Computed values

| compound | functional | energy from the start [eV] |
|---|---|---|
| ZrO2: monoclinic ZrO2 with 1 C added and 3 O removed, in charge state −1, structure 0b9bea | PBEsol | -0.77 |
| Si: the Si(001) surface with 1 C, 1 O and 1 H added, structure 4b8d13 | PBEsol | 0.53 |
| Al2O3: α-Al2O3 with 1 C and 1 H added, and 1 Al and 2 O removed, in charge state +2, structure 59e8b5 | PBEsol | -0.52 |
| MoS2: monolayer MoS2 with 1 Mo, 1 N and 2 O added, and 2 S removed, structure 503f42 | PBEsol | -0.99 |